First-principles data

According to DD-PBE0 on HSE06 geometries, Mg on B's site in BN (space group F-43m) (charge 0, spin 1/2, about C3v symmetry, nucleus: N with 3 B at 1.50 to 1.51 Å and 1 Mg at 1.82 Å, 3.02 Å from the atom with the most spin, mean of 3 alike) has an isotropic ¹⁴N hyperfine coupling a of 0.82 MHz, an axial ¹⁴N hyperfine coupling b (A∥ = a + 2b) of 2.01 MHz, a quadrupole coupling eQVzz/h of ¹⁴N of -3.17 MHz and a net spin on the atom (in its Voronoi cell) of 0.031 electrons.
According to HSE06, a pair made of the hydrogen interstitial and zirconium incorporated on the aluminum sublattice in AlN (charge -1, spin 1/2, about Cs symmetry, nucleus: N with 3 Al at 1.84 to 1.85 Å and 1 Zr at 2.20 Å, 2.2 Å from the atom with the most spin) has an isotropic ¹⁴N hyperfine coupling a of -1.31 MHz, an axial ¹⁴N hyperfine coupling b (A∥ = a + 2b) of 1.47 MHz, a quadrupole coupling eQVzz/h of ¹⁴N of -0.91 MHz, a field-gradient asymmetry η of 0.60, a net spin on the atom (in its Voronoi cell) of 0.044 electrons and a net p spin on the atom (in its PAW sphere) of 0.009 electrons.
According to r2SCAN on HSE06 geometries, a pair made of zinc incorporated on the gallium sublattice and zinc incorporated on the gallium sublattice in GaN (charge -1, spin 1/2, about Cs symmetry, nucleus: N with 2 Ga at 1.92 to 1.93 Å and 2 Zn at 2.06 to 2.07 Å, with the most spin) (remark: in a test radical the isotropic part was over 25% off the all-electron value) has an isotropic ¹⁴N hyperfine coupling a of 29.4 MHz and an axial ¹⁴N hyperfine coupling b (A∥ = a + 2b) of 21.6 MHz.